Computed values

- Tc, (0001) film, about 9 Å thick, with Re for the outermost Tc: DFT (PBE) mean distance to the nearest neighbour 2.620 Å, height between the outermost atoms 6.495 Å, distance from a replaced site to the nearest atom of the rest of the film 2.620 Å
- IrRu(110) surface (space group P4/mmm), t_film = 3.8 Å: DFT (PBE) mean distance to the nearest neighbour 2.564 Å, distance between the film's outermost nuclei 1.705 Å, shortest distance between two atoms 2.564 Å
- ordered Mg0.25Zn0.75O(010) surface (space group Amm2), t_film = 3.9 Å: DFT (PBEsol) mean distance to the nearest neighbour 1.901 Å, distance between the film's outermost nuclei 2.706 Å, shortest distance between two atoms 1.855 Å
- CuPt-ordered GaP0.5As0.5(11-20) surface, t_film = 8.0 Å: DFT (PBE) mean distance to the nearest neighbour 2.388 Å, distance between the film's outermost nuclei 6.664 Å, shortest distance between two atoms 2.351 Å
- Co2AlPb2 (space group P-3m1), (10-10) surface, 3.5 Å film: DFT-LDA mean distance to the nearest neighbour 2.430 Å, distance between the film's outermost nuclei 3.010 Å, shortest distance between two atoms 2.328 Å
- InAs, (110) film, about 9 Å thick, with N for the outermost As: DFT (PBE) mean distance to the nearest neighbour 2.324 Å, height between the outermost atoms 5.411 Å, distance from a replaced site to the nearest atom of the rest of the film 2.140 Å
- delafossite copper indium oxide(10-10) surface (space group R-3m), t_film = 5.8 Å: DFT (PBE) mean distance to the nearest neighbour 1.890 Å, distance between the film's outermost nuclei 5.684 Å
- anhydrite (calcium sulfate) (space group Cmcm), (100) face, t_film = 3.5 Å: r2SCAN meta-GGA mean distance to the nearest neighbour 1.623 Å, distance between the film's outermost nuclei 2.370 Å, shortest distance between two atoms 1.465 Å
- ordered PtS0.4Se1.6 (space group C2/m), 2D slab, 1-layer slab: PBE+D3(BJ) mean distance to the nearest neighbour 2.472 Å, height between the outermost atoms 2.922 Å, lattice constant a 3.667 Å, lattice constant b 31.77 Å
- ordered Hf0.5Zr0.5N(11-20) surface (space group P-6m2), t_film = 7.9 Å: DFT (PBE) mean distance to the nearest neighbour 2.169 Å, distance between the film's outermost nuclei 6.328 Å, shortest distance between two atoms 2.073 Å
- CoFeMn(100) surface (space group Fmm2), t_film = 4.1 Å: DFT (PBEsol) mean distance to the nearest neighbour 2.365 Å, distance between the film's outermost nuclei 2.913 Å, shortest distance between two atoms 2.328 Å
- orthorhombic copper monosulfide(001) surface (space group Cmcm), t_film = 5.5 Å: DFT (PBE) mean distance to the nearest neighbour 2.207 Å, distance between the film's outermost nuclei 3.081 Å, shortest distance between two atoms 2.207 Å
- CSi3(11-20) surface (space group P3m1), t_film = 5.1 Å: r2SCAN meta-GGA mean distance to the nearest neighbour 1.961 Å, distance between the film's outermost nuclei 4.311 Å, shortest distance between two atoms 1.785 Å
- CdMnSe2(11-20) surface (space group R3m), t_film = 8.6 Å: DFT (PBE) mean distance to the nearest neighbour 2.534 Å, distance between the film's outermost nuclei 7.000 Å, shortest distance between two atoms 2.476 Å
- α-PbO2-type germania(100) surface, t_film = 4.3 Å: r2SCAN meta-GGA mean distance to the nearest neighbour 1.762 Å, distance between the film's outermost nuclei 4.128 Å, shortest distance between two atoms 1.741 Å
- TaWN2 (space group Pmn21), (100) surface, 4.6 Å film: DFT (PBEsol) mean distance to the nearest neighbour 1.955 Å, distance between the film's outermost nuclei 3.567 Å, shortest distance between two atoms 1.902 Å
- HfTiO4 (space group C2/m), (001) surface, 19.5 Å film: DFT (PBE) mean distance to the nearest neighbour 1.906 Å, distance between the film's outermost nuclei 19.34 Å, shortest distance between two atoms 1.620 Å
- titanium disulfide (space group P-3m1), 2D slab, number of layers: 3: PBE+D3(BJ) mean distance to the nearest neighbour 2.410 Å, height between the outermost atoms 14.02 Å, mean spacing of the layers 5.574 Å
- La3Y(0001) surface (space group P6_3/mmc), t_film = 9.0 Å: DFT (PBE) mean distance to the nearest neighbour 3.648 Å, distance between the film's outermost nuclei 5.926 Å, shortest distance between two atoms 3.645 Å
- AlB3Ga2N6(010) surface (space group Cm), t_film = 12.9 Å: r2SCAN meta-GGA mean distance to the nearest neighbour 1.586 Å, distance between the film's outermost nuclei 12.35 Å, shortest distance between two atoms 1.454 Å
- CoFeNi2(110) surface (space group P4mm), t_film = 6.9 Å: DFT (PBEsol) mean distance to the nearest neighbour 2.393 Å, distance between the film's outermost nuclei 5.275 Å, shortest distance between two atoms 2.357 Å
- orthorhombic germanium selenide, 2D slab, number of layers: 3: rev-vdW-DF2 mean distance to the nearest neighbour 2.565 Å, height between the outermost atoms 13.69 Å, mean spacing of the layers 5.548 Å
- In3GaSe4 (space group Pm), sheet, 1 layer: PBE+D3(BJ) mean distance to the nearest neighbour 2.589 Å, height between the outermost atoms 5.375 Å, lattice constant a 3.956 Å, lattice constant b 6.868 Å
- CdI2-type iridium ditelluride, 2D slab, 1-layer slab: PBE+D3(BJ) mean distance to the nearest neighbour 2.662 Å, height between the outermost atoms 2.968 Å, lattice constant a 3.828 Å